Q: What does HSE06 give for TlSnSbBr6 (P312) (ε_biax = -3.6% in the (0001) plane, all other strains zero)?
A: The mean nearest-neighbour (NN) spacing is 2.863 Å, the shortest Sb nearest-neighbour distance is 2.794 Å and the d_max from Sb to its first coordination shell is 2.794 Å.

Q: What does HSE06 give for NaBaVF6 (P312) (ε_biax = +1% in the (0001) plane, all other strains zero)?
A: The mean nearest-neighbour (NN) spacing is 2.069 Å, the shortest F nearest-neighbour distance is 1.955 Å and the d_max from F to its first coordination shell is 1.955 Å.

Q: What does HSE06 give for Be2Zn2STe3 (R3m) (+3.38% [11-20]/[0001] shear strain)?
A: The mean nearest-neighbour (NN) spacing is 2.364 Å, the shortest Be nearest-neighbour distance is 2.080 Å and the d_max from Be to its first coordination shell is 2.474 Å.

Q: What does r2SCAN give for SrRhNiBiSb (P4/nmm) (+6.75% [100]/[001] shear strain)?
A: The mean nearest-neighbour (NN) spacing is 2.709 Å, the shortest Bi nearest-neighbour distance is 2.652 Å and the d_max from Bi to its first coordination shell is 2.736 Å.

Task: estimate the HSE06 result for Cu2CdSiS2Se2 (C2) (+1.5% [100]/[010] shear strain).
Answer: mean nearest-neighbour (NN) spacing 2.277 Å, shortest Se nearest-neighbour distance 2.286 Å and d_max from Se to its first coordination shell 2.655 Å

Task: estimate the r2SCAN result for LaPtGe2 (Cmcm) (+3.6% uniaxial strain along [010], other dimensions held).
Answer: mean nearest-neighbour (NN) spacing 2.737 Å, shortest Ge nearest-neighbour distance 2.518 Å and d_max from Ge to its first coordination shell 2.589 Å

Task: estimate the HSE06 result for NaBaTiBiO6 (F-43m) (in the unit cell of NaSrTiBiO6).
Answer: mean nearest-neighbour (NN) spacing 2.126 Å and mean distance between the barium site and the 12 closest atoms 2.824 Å

Task: estimate the r2SCAN result for Cd2InVAs4 (I-4) (+1.5% biaxial strain in the (001) plane, other dimensions held).
Answer: mean nearest-neighbour (NN) spacing 2.489 Å, shortest Cd nearest-neighbour distance 2.691 Å and d_max from Cd to its first coordination shell 2.717 Å

Task: estimate the PBEsol result for icosahedral boron arsenide (B6As) (+0.75% [0001]/[11-20] shear strain).
Answer: mean nearest-neighbour (NN) spacing 1.781 Å, shortest B nearest-neighbour distance 1.724 Å and d_max from B to its first coordination shell 1.998 Å

Q: What does r2SCAN give for KNaCu2TeSe (P-3m1) (+3.6% [11-20]/[1-100] shear strain)?
A: The mean nearest-neighbour (NN) spacing is 2.735 Å, the shortest Te nearest-neighbour distance is 2.472 Å and the d_max from Te to its first coordination shell is 2.484 Å.

Task: estimate the r2SCAN+rVV10 result for W2TiMoTe8 (P3m1) (+1.6% uniaxial strain along [1-100], other dimensions held).
Answer: mean nearest-neighbour (NN) spacing 2.742 Å, shortest Mo nearest-neighbour distance 2.735 Å and d_max from Mo to its first coordination shell 2.747 Å

Q: What does HSE06 give for TlAuS2 (Cmcm) (in the unit cell of KAuS2)?
A: The mean nearest-neighbour (NN) spacing is 2.573 Å and the mean distance between the thallium site and the 8 closest atoms is 3.417 Å.

Task: estimate the r2SCAN result for GaPbBi2 (Fm-3m) (on the lattice of GaSnBi2).
Answer: mean nearest-neighbour (NN) spacing 3.291 Å and mean distance between the lead site and the 8 closest atoms 3.291 Å

Task: estimate the HSE06 result for monoclinic Cu2GeS3 (Cc) (-3% biaxial strain in the (100) plane, other dimensions held).
Answer: mean nearest-neighbour (NN) spacing 2.210 Å, shortest Ge nearest-neighbour distance 2.162 Å and d_max from Ge to its first coordination shell 2.287 Å

Q: What does HSE06 give for La2Sc3LuO9 (P3m1) (in the unit cell of La2Y3LuO9)?
A: The mean nearest-neighbour (NN) spacing is 2.250 Å and the first-shell ⟨d⟩ at the Sc site is 2.315 Å.

Task: estimate the r2SCAN result for NbMo3CN3 (P3m1) (ε_biax = +2.4% in the (0001) plane, all other strains zero).
Answer: mean nearest-neighbour (NN) spacing 2.194 Å, shortest Nb nearest-neighbour distance 2.270 Å and d_max from Nb to its first coordination shell 2.276 Å